Calculations on trigonal dititanium carbide (space group P-3m1, No. 164) with HSE06 hybrid DFT (remark: doubtful: it includes the strain energy of another functional's geometry) yield a total energy with respect to the Fd-3m structure of 51.14 meV per atom.

Calculations on MgAl2O4 (space group Cmcm) with PET-OMAD-S (machine-learned potential) yield a total energy with respect to the Fd-3m structure of 81.56 meV per atom.

With rigid-ion Morse (force field), we obtain for inverse spinel magnesium orthostannate (space group Imma, No. 74) a total energy with respect to the Fd-3m structure of -85.44 meV per atom.

With DFT (PBEsol), we obtain for orthorhombic dimagnesium silicate (space group Fddd, No. 70) a total energy with respect to the Fd-3m structure of 37.72 meV per atom.